Simulation summary

When SrYPt2P2 [P-3m1] is calculated with PBEsol (remark: without LO-TO splitting), the highest phonon wavenumber at q = 0 (without LO–TO splitting) is 325 cm-1.
When HgBiAs [P3m1] is calculated with PET-OMat-S (machine-learned potential) (remark: doubtful: it relaxed to a cell whose proportions differ from the given one's by over 8%; without LO-TO splitting), the highest phonon wavenumber at q = 0 (without LO–TO splitting) is 157 cm-1.
We ran PBEsol on FrAlPo2 [C2/c] (remark: without LO-TO splitting) and found that its highest phonon wavenumber at q = 0 (without LO–TO splitting) is 314 cm-1.
When Ca3Ag2F8 [P2/m] is calculated with SevenNet-0 (machine-learned potential) (remark: without LO-TO splitting), the highest phonon wavenumber at q = 0 (without LO–TO splitting) is 373 cm-1.
We ran PBEsol on Ni5Ga4Al [P4/mmm] (remark: without LO-TO splitting) and found that its highest phonon wavenumber at q = 0 (without LO–TO splitting) is 332 cm-1.
We ran PBEsol on Cd3Zn2SeTe4 [R3m] (remark: without LO-TO splitting) and found that its highest phonon wavenumber at q = 0 (without LO–TO splitting) is 193 cm-1.
We ran PBEsol on LaZrPd2Sb2 [P-3m1] (remark: without LO-TO splitting) and found that its highest phonon wavenumber at q = 0 (without LO–TO splitting) is 183 cm-1.
We ran PET-OMat-S (machine-learned potential) on V3Ru4Zn [R-3m] (remark: without LO-TO splitting) and found that its highest phonon wavenumber at q = 0 (without LO–TO splitting) is 244 cm-1.